Calculated properties

compound & space group & system & functional & remark & result \\
\hline
zinc-blende AlAs & F-43m & interstitial O, neutral, 1e20 defects/cm³ & r2SCAN + T-matrix and Boltzmann transport & this method missed its lab check; rough, as an atom is too loosely held to be harmonic & lattice thermal conductivity κ$_{L}$ at 300 K with the defect modeled as a massless force-constant perturbation 45.2 W m⁻¹ K⁻¹ \\
4H-SiC & - & boron on the carbon site (B$_{C}$), 4H polytype, quasi-cubic (k) C site, neutral, 1 unpaired electron, averaged over directions & HSE06 (partly with r2SCAN force constants) + T-matrix and Boltzmann transport & the same calculation in r2SCAN missed its lab check; leaves out scattering by the defect's spin or reorientation; rough, as it's largely extrapolated to long waves; rough, as its electronic state depends on the k-points; the force constants are rough & lattice thermal conductivity (LTC) with 1 × 10^21 defects/cm^3 at T = 300 K 62.4 W m⁻¹ K⁻¹ \\
rock-salt MgO & - & interstitial nitrogen atom (N$_{i}$), charge -1, no free-carrier scattering & r2SCAN + T-matrix and Boltzmann transport & this method missed its lab check on dopants that give free carriers; the defect's scattering is probably a little low; rough, as an atom is too loosely held to be harmonic & phonon thermal conductivity at 300 K and a defect density of 1 × 10¹⁷ cm⁻³ 53.7 W m⁻¹ K⁻¹; lattice thermal conductivity κ$_{L}$ (300 K, 1e18 defects/cm³) 53.2 W m⁻¹ K⁻¹; k$_{L}$ (300 K, defect conc. 1e19 cm⁻³) 49.9 W m⁻¹ K⁻¹; lattice thermal conductivity at 300 K for a defect concentration of 1 × 10²⁰ cm⁻³ 35.1 W m⁻¹ K⁻¹; lattice thermal conductivity (LTC) with 1 × 10^21 defects/cm^3 at T = 300 K 12.4 W m⁻¹ K⁻¹ \\
wurtzite GaN & - & lead on the gallium site (Pb$_{Ga}$), charge +1, no free-carrier scattering, 1e20 defects/cm³, averaged over directions & PBEsol (partly with r2SCAN force constants) + T-matrix and Boltzmann transport & the same calculation in r2SCAN missed its lab check on dopants that give free carriers; from a small supercell, whose images affect the defect strongly & lattice thermal conductivity at 300 K with defect scattering from the mass difference only 101 W m⁻¹ K⁻¹ \\
diamond cubic Si & Fd-3m & B on Si's site, charge -1, no free-carrier scattering, 1e20 defects/cm³ & HSE06 (partly with r2SCAN force constants) + T-matrix and Boltzmann transport & the same calculation in r2SCAN missed its lab check on dopants that give free carriers & lattice thermal conductivity at 300 K with defect scattering from the mass difference only 153 W m⁻¹ K⁻¹; lattice thermal conductivity at 300 K with defect scattering from force-constant changes only 149 W m⁻¹ K⁻¹ \\
zinc indium gallium oxide ZnInGaO$_{4}$ & No. 160 & antimony on the gallium site (Sb$_{Ga}$), ordered model, charge +2, no free-carrier scattering, 1e20 defects/cm³, averaged over directions & HSE06 (partly with r2SCAN force constants) + T-matrix and Boltzmann transport & the same calculation in r2SCAN missed its lab check on dopants that give free carriers; the defect's scattering is probably a little low; the real, disordered material conducts heat much less well & lattice thermal conductivity at 300 K with defect scattering from force-constant changes only 23.3 W m⁻¹ K⁻¹ \\
zinc-blende BN & - & hydrogen on the nitrogen site (H$_{N}$), charge +2, no free-carrier scattering & r2SCAN + T-matrix and Boltzmann transport & this method missed its lab check on dopants that give free carriers; the defect's scattering is probably a little low & phonon thermal conductivity at 300 K and a defect density of 1 × 10¹⁷ cm⁻³ 812 W m⁻¹ K⁻¹; lattice thermal conductivity κ$_{L}$ (300 K, 1e18 defects/cm³) 794 W m⁻¹ K⁻¹; k$_{L}$ (300 K, defect conc. 1e19 cm⁻³) 665 W m⁻¹ K⁻¹; lattice thermal conductivity at 300 K for a defect concentration of 1 × 10²⁰ cm⁻³ 350 W m⁻¹ K⁻¹; lattice thermal conductivity (LTC) with 1 × 10^21 defects/cm^3 at T = 300 K 125 W m⁻¹ K⁻¹ \\
monoclinic HfO$_{2}$ & - & sodium on the hafnium site (Na$_{Hf}$), charge -3, no free-carrier scattering, 1e20 defects/cm³, averaged over directions & r2SCAN + T-matrix and Boltzmann transport & this method missed its lab check on dopants that give free carriers; the defect's scattering is probably a little low; the host's anharmonic force constants fit less well than usual & lattice contribution to thermal conductivity at 300 K including boundary scattering with L$_{b}$ = 20 nm 4.54 W m⁻¹ K⁻¹; lattice contribution to thermal conductivity at 300 K including boundary scattering with L$_{b}$ = 100 nm 6.70 W m⁻¹ K⁻¹; lattice contribution to thermal conductivity at 300 K including boundary scattering with L$_{b}$ = 1000 nm 9.18 W m⁻¹ K⁻¹ \\
wurtzite AlN & - & interstitial tantalum atom (Ta$_{i}$), charge +5, no free-carrier scattering, averaged over directions & PBEsol (partly with r2SCAN force constants) + T-matrix and Boltzmann transport & the same calculation in r2SCAN missed its lab check on dopants that give free carriers; the defect's scattering is probably a little low; rough, as it's largely extrapolated to long waves & lattice thermal conductivity (LTC) with 1 × 10^21 defects/cm^3 at T = 300 K 16.3 W m⁻¹ K⁻¹ \\
beta-Si$_{3}$N$_{4}$ & No. 176 & indium on the silicon site (In$_{Si}$), charge -3, In relaxed off the site, like an interstitial beside a vacancy, no free-carrier scattering, 1e20 defects/cm³, averaged over directions & r2SCAN + T-matrix and Boltzmann transport & this method missed its lab check on dopants that give free carriers; the defect's scattering is probably a little low; this method makes the pure crystal's conductivity far too high & lattice thermal conductivity at 300 K with defect scattering from force-constant changes only 87.1 W m⁻¹ K⁻¹ \\
α-Al$_{2}$O$_{3}$ & No. 167 & lead on the aluminum site (Pb$_{Al}$), charge +1, no free-carrier scattering, 1e20 defects/cm³, averaged over directions & r2SCAN + T-matrix and Boltzmann transport & this method missed its lab check on dopants that give free carriers; the defect's scattering is probably a little low; may not be converged in the phonon mesh & lattice contribution to thermal conductivity at 300 K including boundary scattering with L$_{b}$ = 20 nm 10.9 W m⁻¹ K⁻¹; lattice contribution to thermal conductivity at 300 K including boundary scattering with L$_{b}$ = 100 nm 16.1 W m⁻¹ K⁻¹; lattice contribution to thermal conductivity at 300 K including boundary scattering with L$_{b}$ = 1000 nm 21.6 W m⁻¹ K⁻¹ \\
zinc-blende GeSi & - & interstitial hydrogen atom (H$_{i}$), ordered model, charge -1, no free-carrier scattering, 1e20 defects/cm³ & PBEsol (partly with r2SCAN force constants) + T-matrix and Boltzmann transport & the same calculation in r2SCAN missed its lab check on dopants that give free carriers; from a small supercell, whose images affect the defect strongly; the real, disordered material conducts heat much less well & lattice thermal conductivity κ$_{L}$ at 300 K with the defect modeled as a massless force-constant perturbation 69.3 W m⁻¹ K⁻¹ \\
monoclinic Ga$_{2}$O$_{3}$ & - & phosphorus on the gallium site (P$_{Ga}$), tetrahedral Ga site, charge +2, no free-carrier scattering, 1e20 defects/cm³, averaged over directions & HSE06 (partly with r2SCAN force constants) + T-matrix and Boltzmann transport & the same calculation in r2SCAN missed its lab check on dopants that give free carriers; the defect's scattering is probably a little low & lattice contribution to thermal conductivity at 300 K including boundary scattering with L$_{b}$ = 20 nm 4.84 W m⁻¹ K⁻¹; lattice contribution to thermal conductivity at 300 K including boundary scattering with L$_{b}$ = 100 nm 7.45 W m⁻¹ K⁻¹; lattice contribution to thermal conductivity at 300 K including boundary scattering with L$_{b}$ = 1000 nm 11.2 W m⁻¹ K⁻¹ \\
bixbyite In$_{2}$O$_{3}$ & - & tin on the indium site (Sn$_{In}$), S6-symmetric In site, charge +1, no free-carrier scattering, 1e20 defects/cm³ & r2SCAN + T-matrix and Boltzmann transport & this method missed its lab check on dopants that give free carriers & lattice thermal conductivity at 300 K with defect scattering from the mass difference only 13.4 W m⁻¹ K⁻¹ \\
diamond (C) & - & substitutional rhodium (Rh$_{C}$), charge +1, no free-carrier scattering & PBEsol (partly with r2SCAN force constants) + T-matrix and Boltzmann transport & the same calculation in r2SCAN missed its lab check on dopants that give free carriers; from a small supercell, whose images affect the defect strongly & phonon thermal conductivity at 300 K and a defect density of 1 × 10¹⁷ cm⁻³ 2280 W m⁻¹ K⁻¹; lattice thermal conductivity κ$_{L}$ (300 K, 1e18 defects/cm³) 2140 W m⁻¹ K⁻¹; k$_{L}$ (300 K, defect conc. 1e19 cm⁻³) 1550 W m⁻¹ K⁻¹; lattice thermal conductivity at 300 K for a defect concentration of 1 × 10²⁰ cm⁻³ 551 W m⁻¹ K⁻¹ \\
rutile SnO$_{2}$ & - & tungsten on the tin site (W$_{Sn}$), charge +2, no free-carrier scattering, 1e20 defects/cm³, averaged over directions & PBEsol (partly with r2SCAN force constants) + T-matrix and Boltzmann transport & the same calculation in r2SCAN missed its lab check on dopants that give free carriers; the defect's scattering is probably a little low; the change in the bonds probably reaches beyond the atoms calculated & lattice thermal conductivity at 300 K with defect scattering from force-constant changes only 28.9 W m⁻¹ K⁻¹ \\